Computed values

Q: What does r2SCAN+rVV10 give for the etch step (*Si)SiBr3 + Br2(g) → *SiBr + SiBr4(g) (Br2 breaking the last Si-Si back bond; once the site has reacted with 2 HBr) on dimerized Si(100)-(2×1) with one terminal Si-H bond per dimer atom (1.18 nm² cell) (remark: may include the relief of strain in an etched pit)?
A: The interatomic distance between the newly bonded Si and Br atoms in the product is 2.29 angstrom.